DFT results

| formula | space group | method | density of states within about 0.4 eV of the Fermi energy [states/eV per atom] |
|---|---|---|---|
| orthorhombic Ga3AsBi2 | Cmc21, No. 36 | HSE06 | 0.034 |